Compound; Space group; Case; Functional; Result
In4PtIrSr2; Amm2; -; r²SCAN; "average QTAIM charge of Sr 1.37 e; average QTAIM charge of Ir -1.54 e; average QTAIM charge of Pt -1.51 e; average QTAIM charge of In 0.08 e"
Al2Ag6Mg; C2/c; -; r²SCAN; Fermi-level density of states 0.24 per eV per atom
CrRh6Pt; P4/mmm; -; r²SCAN; "magnetic moment on the chromium atom 2.60 μ_B; magnetic moment on the platinum atom -0.29 μ_B"
Al2Au8Pd; C2/m; -; r²SCAN; "average QTAIM charge of Pd 0.03 e; average QTAIM charge of Au -0.49 e; average QTAIM charge of Al 1.95 e"
Ag3Cu2Pd7; Fmmm; -; r²SCAN; interband ε_2 averaged over 800–2500 nm 33
Mn3IBr7; Cm; -; r2SCAN+U+rVV10; "mean atoms-in-molecules (AIM) basin volume for Mn 11.4 Å³; mean atoms-in-molecules (AIM) basin volume for I 39.7 Å³; mean atoms-in-molecules (AIM) basin volume for Br 34.1 Å³"
Ni3BaAs2; C2/m; -; r²SCAN; "bandwidth of hyperbolic dispersion 0.00 eV; interband ε_2 averaged over 800–2500 nm 29"
NpBi2K3S6; C2/m; 237Np Mössbauer effect; r2SCAN+rVV10; Np isomer shift relative to NpAl2 22 mm/s